Computed values

Within DFT (r2SCAN), ScCoSn [P6$_3$/mmc] is found to have a volume of 17.8 Å³/atom. HoPd2Ge2 [P4/nmm] was studied in DFT-PBEsol, where its density equals 9.77 g/cm³ and its states at Fermi level equals 0.53 per eV per atom.